Computed values

the gas-phase reaction CuCp(NCMe) → CuCp + MeCN, NCMe: acetonitrile by PBE0-D3(BJ) => Cu-N distance to the leaving ligand in the reactant 1.807 Å, total Wiberg-Mayer bond order to the leaving ligand 0.46, relaxed force constant of the bond that breaks 217 N/m, Bader charge on the leaving ligand in the reactant -0.03 e, electronic dissociation energy to unrelaxed fragments 161 kJ/mol
ZrO2:Ca (Pca2₁, 6.25% cation-site substitution, 3.12% of O sites vacant for charge balance), zero stress, single Zr30Ca2O62 SQS, single domain, axis 1 ∥ long axis, axis 3 ∥ P (fluorite reference) by r²SCAN+rVV10 (remark: not checked against measurements; the polar phase is strongly distorted) => elastic constant C11 321 GPa, elastic constant C22 411 GPa, elastic constant C33 406 GPa, elastic constant C23 137 GPa, elastic constant C13 109 GPa, elastic constant C12 133 GPa
hydroxylated monoclinic HfO2(-111), with 2.3 terminal OH and 2.3 bridging OH per nm², band of the O-H stretch of hydrogen-bonded OH bonded to two Hf (one mode per cell) at the reacting site before the step O-H* + O-HfCl3* → (O)2HfCl2* + HCl (earlier: HfCl4 binds at O-H and loses Cl as HCl), 1.3 nm² cell by PBEsol (remark: not checked against measurements) => infrared intensity (per cell, field normal to the surface) 34 km/mol
α-cristobalite SiO2(101) at a single-silanol coverage of 4.9 groups/nm², etch step (*O)2SiF2 + CH2F2(g) → (*O)SiF3 + *OCH2F (CH2F2 breaking the Si-O back bond; once the site has reacted with 1 HF), supercell cross-section 1.63 nm² by transition-state theory on HSE06-D3(BJ)//r²SCAN+rVV10 with a ωB97M-V cluster correction (remark: r2SCAN+rVV10 missed its lab check on barriers) => log10 of the rate of crossing the barrier in s⁻¹ (from the gas at 1 Torr, per free site, 25 °C) -35.0, log10 of the rate of crossing the barrier in s⁻¹ (from the gas at 1 Torr, per free site, 250 °C) -19.4, log10 of the rate of crossing the barrier in s⁻¹ (from the gas at 1 Torr, per free site, 600 °C) -10.9, log10 of the rate constant of crossing the barrier in s⁻¹ (from the adsorbed state, 25 °C) -29.2, log10 of the rate constant of crossing the barrier in s⁻¹ (from the adsorbed state, 250 °C) -11.8, log10 of the rate constant of crossing the barrier in s⁻¹ (from the adsorbed state, 600 °C) -2.5